{"formula": "FeMnCeB₆", "sg": "Pmmm", "xc": "r2SCAN meta-GGA", "V/N [A^3/atom]": 9.1}
{"formula": "GeTeSe4", "sg": "C2/m", "xc": "r2SCAN+rVV10", "volumetric mass density [g/cc]": 5.17, "E_hull (compound itself excluded from the hull) [meV atom⁻¹]": 32, "cohesive energy E_c [eV per atom]": 3.02}
{"formula": "NaTcO₅As", "sg": "Pna2₁", "xc": "r2SCAN meta-GGA", "bulk modulus [GPa]": 62}
{"formula": "LuMn2Al4", "sg": "I4/mmm", "case": "(301) surface", "xc": "r2SCAN meta-GGA", "surface energy [J m-2]": 1.50}
{"formula": "CoW₂Ti(100) surface", "sg": "Fm3̄m", "xc": "DFT (PBEsol)", "surface energy [J m-2]": 2.66}
{"formula": "FeKSe₂", "sg": "C2/c", "xc": "r2SCAN+rVV10", "V/N [A^3/atom]": 27.3}
{"formula": "Ca4N2ClF", "sg": "R-3m", "xc": "r2SCAN meta-GGA", "V/N [A^3/atom]": 17.1}
{"formula": "Pt₃GeSe₅", "sg": "R3̄m", "xc": "r2SCAN+rVV10", "V/N [A^3/atom]": 20.5}